At the the Bethe-Salpeter equation (on r2SCAN's bands) level, L-Mg2NF shows a lowest singlet exciton binding energy from the Bethe–Salpeter equation of 0.372 eV, an E(first bright exciton) − E(S_1) of 0.000 meV, a total oscillator strength per unit volume of the lowest-energy bright exciton of 0.67 per nm³, a polarization-maximized oscillator strength of the lowest bright excitonic transition of 2.0 per nm³ and an E(S_1) − E(T_1) of 51.5 meV. At the the Bethe-Salpeter equation (on r2SCAN's bands) level, monoclinic Zr2HS3Cl3 (Cm) shows a lowest singlet exciton binding energy from the Bethe–Salpeter equation of 0.933 eV, an E(first bright exciton) − E(S_1) of 67 meV, a total oscillator strength per unit volume of the lowest-energy bright exciton of 0.12 per nm³, a polarization-maximized oscillator strength of the lowest bright excitonic transition of 0.4 per nm³ and an E(S_1) − E(T_1) of 119.6 meV. At the the Bethe-Salpeter equation (on r2SCAN's bands) level, trigonal cesium hexachloroplumbate(IV) (P-3m1) shows a lowest singlet exciton binding energy from the Bethe–Salpeter equation of 1.240 eV, an E(first bright exciton) − E(S_1) of 471 meV, a total oscillator strength per unit volume of the lowest-energy bright exciton of 0.53 per nm³ and an E(S_1) − E(T_1) of 213.1 meV. At the the Bethe-Salpeter equation (on r2SCAN's bands) level, orthorhombic RbCuO (Cmcm) shows a lowest singlet exciton binding energy from the Bethe–Salpeter equation of 0.723 eV, an E(first bright exciton) − E(S_1) of 252 meV, a total oscillator strength per unit volume of the lowest-energy bright exciton of 1.60 per nm³, a polarization-maximized oscillator strength of the lowest bright excitonic transition of 4.8 per nm³ and an E(S_1) − E(T_1) of 114.1 meV. At the the Bethe-Salpeter equation (on r2SCAN's bands) level, K2PtCl6-type thallium zirconium chloride shows a lowest singlet exciton binding energy from the Bethe–Salpeter equation of 1.217 eV, an E(first bright exciton) − E(S_1) of 300 meV, a total oscillator strength per unit volume of the lowest-energy bright exciton of 1.90 per nm³ and an E(S_1) − E(T_1) of 189.3 meV. At the the Bethe-Salpeter equation (on r2SCAN's bands) level, cubic ZrSnF6 (Fm-3m) shows a lowest singlet exciton binding energy from the Bethe–Salpeter equation of 1.294 eV, an E(first bright exciton) − E(S_1) of 0.000 meV, a total oscillator strength per unit volume of the lowest-energy bright exciton of 3.31 per nm³, a polarization-maximized oscillator strength of the lowest bright excitonic transition of 3.3 per nm³ and an E(S_1) − E(T_1) of 1223.6 meV. According to the Bethe-Salpeter equation (on r2SCAN's bands), orthorhombic trisodium vanadate (Pmn21) (gap: G0W0) has a lowest singlet exciton binding energy from the Bethe–Salpeter equation of 3.389 eV, an E(first bright exciton) − E(S_1) of 367 meV, an energy of the first non-dark singlet exciton relative to the lowest singlet of 367 meV, a total oscillator strength per unit volume of the lowest-energy bright exciton of 0.22 per nm³, a polarization-maximized oscillator strength of the lowest bright excitonic transition of 0.7 per nm³ and an E(S_1) − E(T_1) of 342.2 meV. At the the Bethe-Salpeter equation (on r2SCAN's bands) level, YSbBr6 (P-31m) shows a lowest singlet exciton binding energy from the Bethe–Salpeter equation of 0.735 eV, an E(first bright exciton) − E(S_1) of 0.000 meV, a total oscillator strength per unit volume of the lowest-energy bright exciton of 0.75 per nm³, a polarization-maximized oscillator strength of the lowest bright excitonic transition of 1.1 per nm³ and an E(S_1) − E(T_1) of 601.9 meV. At the the Bethe-Salpeter equation (on r2SCAN's bands) level, orthorhombic SiHF (Pnma) shows a lowest singlet exciton binding energy from the Bethe–Salpeter equation of 1.024 eV, an E(first bright exciton) − E(S_1) of 0.000 meV, a total oscillator strength per unit volume of the lowest-energy bright exciton of 3.68 per nm³, a polarization-maximized oscillator strength of the lowest bright excitonic transition of 11.0 per nm³ and an E(S_1) − E(T_1) of 351.8 meV. At the the Bethe-Salpeter equation (on r2SCAN's bands) level, cubic germanium(IV) chloride (P-43m) shows a lowest singlet exciton binding energy from the Bethe–Salpeter equation of 2.068 eV, an E(first bright exciton) − E(S_1) of 511 meV, a total oscillator strength per unit volume of the lowest-energy bright exciton of 1.23 per nm³ and an E(S_1) − E(T_1) of 424.0 meV. According to the Bethe-Salpeter equation (on r2SCAN's bands), cubic dipotassium oxide (Fm-3m) has a lowest singlet exciton binding energy from the Bethe–Salpeter equation of 0.804 eV. At the the Bethe-Salpeter equation (on r2SCAN's bands) level, Li2VO2N (C2/m) shows a lowest singlet exciton binding energy from the Bethe–Salpeter equation of 0.900 eV, an E(first bright exciton) − E(S_1) of 85 meV, a total oscillator strength per unit volume of the lowest-energy bright exciton of 3.42 per nm³ and an E(S_1) − E(T_1) of 78.1 meV.